r2SCAN meta-GGA gives Dy2S4Sr in Pnma a max. polar LO freq. of 352 cm-1.
r²SCAN+rVV10 gives GdH2I4U in P-6m2 (calculated at 300 K) a percentage ratio of third-order to harmonic forces under classical thermal sampling of 19, a 100 × τ_4ph⁻¹/τ_total⁻¹ for heat-carrying modes of 8 and a percentage contribution of tunneling to thermal conductivity of 1.
r2SCAN meta-GGA gives barium tetragermanate (BaGe4O9) in P321 an elastic stiffness C11 of 156 GPa, an elastic stiffness C12 of 68.8 GPa, an elastic stiffness C13 of 65.0 GPa, an elastic stiffness C33 of 183 GPa, an elastic stiffness C44 of 52.3 GPa and an elastic stiffness C14 of 3.8 GPa.
r2SCAN meta-GGA gives AsRuSb in Pmn21 a refractive index for light polarized along the a axis of 4.236, a nb of 4.569 and a refractive index for polarisation parallel to the c-axis of 4.995.